Simulation summary

Measurements on SiO2 (phase not stated) find a density of 2.65 g/cm³ (crystalline).
Task: estimate the r2SCAN result for SiO2 [Ama2].
Answer: mass per unit volume 2.19 g/cm^3 and decomposition energy (negative if stable) 6 meV atom⁻¹

Task: estimate the r2SCAN+rVV10 result for Ca₂AsI [R3̄m].
Answer: mass per unit volume 3.85 g/cm^3, decomposition energy (negative if stable) -42 meV atom⁻¹ and atomization energy per atom 3.89 eV atom⁻¹

Q: What does r2SCAN+rVV10 give for Ga2PSe [P63/mmc]?
A: The mass per unit volume is 4.62 g/cm^3 and the atomization energy per atom is 3.64 eV atom⁻¹.

Q: What does r2SCAN give for Li₃Pt₄Ge [Cmmm]?
A: The mass per unit volume is 14.00 g/cm^3, the decomposition energy (negative if stable) is 8 meV atom⁻¹, the atomization energy per atom is 4.56 eV atom⁻¹ and the DOS at the Fermi level is 0.13 per eV per atom.

Task: estimate the r2SCAN+rVV10 result for SrPtH4 [P4/mmm].
Answer: mass per unit volume 6.26 g/cm^3, decomposition energy (negative if stable) 171 meV atom⁻¹ and atomization energy per atom 3.36 eV atom⁻¹

Q: What does r2SCAN give for Ag2MgF8 [P4/mcc]?
A: The mass per unit volume is 4.44 g/cm^3, the decomposition energy (negative if stable) is 25 meV atom⁻¹ and the atomization energy per atom is 3.19 eV atom⁻¹.

In experiments on ZrSnF6 (phase not stated), the density is 4.21 g/cm³ (298 K).
Q: What does r2SCAN+rVV10 give for ZrSnF6 [R-3]?
A: The mass per unit volume is 4.07 g/cm^3, the decomposition energy (negative if stable) is 106 meV atom⁻¹ and the atomization energy per atom is 5.19 eV atom⁻¹.

Task: estimate the r2SCAN+rVV10 result for Ga₄SnGeTe₂ [I4̄2m].
Answer: mass per unit volume 5.42 g/cm^3, decomposition energy (negative if stable) 35 meV atom⁻¹ and atomization energy per atom 3.26 eV atom⁻¹

Task: estimate the r2SCAN result for Cu₃TiTa₃O₁₁ [Cc].
Answer: mass per unit volume 7.69 g/cm^3, decomposition energy (negative if stable) 58 meV atom⁻¹ and atomization energy per atom 6.40 eV atom⁻¹

Q: What does r2SCAN give for Ca2InTeO6 [P21/c]?
A: The mass per unit volume is 5.36 g/cm^3, the atomization energy per atom is 4.75 eV atom⁻¹ and the DOS at the Fermi level is 0.19 per eV per atom.

Task: estimate the r2SCAN result for PtSi₂ [Pnnm].
Answer: mass per unit volume 8.71 g/cm^3, decomposition energy (negative if stable) 43 meV atom⁻¹, atomization energy per atom 5.41 eV atom⁻¹ and DOS at the Fermi level 0.34 per eV per atom

In the lab, Ca3(PO4)2 (R-3m) shows a density of 3.462 g/cm³ (γ (tuite structure), synthetic, directly measured density). In the lab, Ca3(PO4)2 (phase not stated) shows a cohesive energy of 7278 kJ/mol (298.15 K, enthalpy of atomisation at 298 K).
Task: estimate the r2SCAN result for gamma-Ca₃(PO₄)₂.
Answer: mass per unit volume 3.48 g/cm^3, decomposition energy (negative if stable) 15 meV atom⁻¹ and atomization energy per atom 5.87 eV atom⁻¹

Q: What does r2SCAN give for CaAl₃ [P6₃/mmc]?
A: The mass per unit volume is 2.47 g/cm^3, the decomposition energy (negative if stable) is 12 meV atom⁻¹, the atomization energy per atom is 3.47 eV atom⁻¹ and the DOS at the Fermi level is 0.42 per eV per atom.

As measured, MgWO4 (P2/c) has a density of 6.89 g/cm³.
Task: estimate the r2SCAN+U result for MgWO₄ [P1̄].
Answer: mass per unit volume 5.92 g/cm^3 and decomposition energy (negative if stable) 37 meV atom⁻¹

In the lab, FeTa2O6 (P42/mnm) shows a density of 7.9 g/cm³ (tapiolite, 298 K).
Task: estimate the r2SCAN+U result for FeTa₂O₆ [P4₂/mnm].
Answer: mass per unit volume 8.15 g/cm^3 and decomposition energy (negative if stable) -47 meV atom⁻¹

Task: estimate the r2SCAN result for Rb₂Ba₂Mg₇Ga₄F₂₄ [Fd3̄m].
Answer: mass per unit volume 4.26 g/cm^3, decomposition energy (negative if stable) 122 meV atom⁻¹ and atomization energy per atom 4.59 eV atom⁻¹